Task: estimate the HSEsol result for orthorhombic MgPb3S3Se [No. 38].
Answer: theoretical bandgap energy 0.75 eV

Task: estimate the HSE06 result for tetragonal HfNi7As2 [No. 139].
Answer: theoretical bandgap energy 0.00 eV

Task: estimate the r2SCAN+SOC result for NbV2W3Mo6 [Cmmm].
Answer: theoretical bandgap energy 0.00 eV

Task: estimate the HSE06+D3 result for a 2D sheet of monoclinic RhClI2 [No. 12] (2 layers).
Answer: theoretical bandgap energy 2.25 eV